First-principles data

compound & symmetry & method & remark & energy of formation [eV/atom] \\
\hline
CoF$_6$Li$_2$Mg & R3, no. 146 & mBEEF & - & -3.04 \\
Cs$_2$S$_4$SrZn$_2$ & C2/m, no. 12 & r²SCAN & - & -1.49 \\
BaCu$_2$InS$_2$Se$_2$ & Fmm2, no. 42 & MACE-MPA-0 (machine-learned potential) & - & -0.74 \\
Se$_4$Te$_2$Zr$_3$ & C2/m, no. 12 & rVV10 & - & -1.15 \\
As$_2$SSe$_2$ & R-3m, no. 166 & PET-OMAD-S (machine-learned potential) & doubtful: it includes the strain energy of another functional's geometry & -0.13 \\
Sr4Zn & I4/m & WC & doubtful: it includes the strain energy of another functional's geometry & 0.05 \\
InPd$_4$Sc$_2$Y & R-3m, no. 166 & DFT-LDA & doubtful: it includes the strain energy of another functional's geometry & -0.85 \\
GeLaPtSi & Amm2, no. 38 & rev-vdW-DF2 & doubtful: it includes the strain energy of another functional's geometry & -0.98 \\
ScCuSnSe2Te & Cmcm & SCAN+rVV10 & doubtful: it includes the strain energy of another functional's geometry & -0.82 \\
V2Co & I4/mcm & MACE-MPA-0 (machine-learned potential) & - & -0.08 \\
BeCr$_4$Ru$_8$Sn$_3$ & Pm-3m, no. 221 & r²SCAN & not the ground state & -0.07 \\
Ag2In3Sn3 & C222 & r²SCAN & - & 0.14 \\